[GGA-PBEsol] AuCo4Al5 (Cm): volume = 13.3 Å³ per atom